First-principles data

Formula & Symmetry & System & Functional & Remark & Result \\
\hline
clean monoclinic HfO$_{2}$(-111) slab & - & surface O atom (bonded to H and 2 Hf; 0.1 Å above the adsorbate-free surface's top heavy atom) beside reacted CF3COOH (split into C2F3O2 (on Hf) and H (on O)), coverage 0.76 × 10¹⁴ cm⁻² & r²SCAN on r²SCAN+rVV10 geometries & other products may be lower & Bader charge of O (ground state) -1.29 e; Bader charge of O (with the core hole, counting its charge) -0.85 e \\
α-Al2O3 & R-3c & C on O's site next to Mg on Al's site, charge +1 & DFT (r2SCAN) & - & Bader charge of O (one atom 1.8 Å from the defect's centre) -1.39 e; Bader charge of Al (one atom 2.1 Å from the defect's centre) 2.48 e; Bader charge of O (one atom 2.3 Å from the defect's centre, the lower in value of 2 sorts there) -1.66 e; Bader charge of O (one atom 2.3 Å from the defect's centre, the higher in value of 2 sorts there) -1.41 e; Bader charge of Al (one atom 2.3 Å from the defect's centre) 2.47 e; Bader charge of O (one atom 2.5 Å from the defect's centre) -1.65 e \\